First-principles data

r2SCAN gives delafossite InCuO2 a calculated density of 6.348 g/cm^3, a nearest-neighbor distance averaged over all atoms of 1.924 angstrom, an a-axis lattice constant of 3.311 angstrom, a c-axis length of 17.38 angstrom and a mean interatomic distance between indium and its 6 nearest neighbouring atoms of 2.187 angstrom. In the lab, InCuO2 (R-3m) shows a = 3.292, c = 17.388 Å (delafossite).

r2SCAN predicts that RuW2N3 (R32) has a calculated density of 13.96 g/cm^3, a nearest-neighbor distance averaged over all atoms of 2.149 angstrom, an a-axis lattice constant of 4.942 angstrom, a c-axis length of 17.23 angstrom and an avg. NN distance at the Ru site (6 neighbors) of 2.249 angstrom.

r2SCAN predicts that BaAu3In (I4mm) has a calculated density of 10.90 g/cm^3, a nearest-neighbor distance averaged over all atoms of 2.879 angstrom, an a-axis lattice constant of 5.061 angstrom, a c-axis length of 10.03 angstrom and a mean first-shell distance at the Au site of 2.790 angstrom.

r2SCAN predicts that NaLiZnPbSe4 (Pc) has a calculated density of 4.615 g/cm^3, a nearest-neighbor distance averaged over all atoms of 2.530 angstrom, an a-axis lattice constant of 6.926 angstrom, a lattice constant b of 7.299 angstrom, a c-axis length of 11.20 angstrom and a conventional unit cell angle β of 128.2 deg.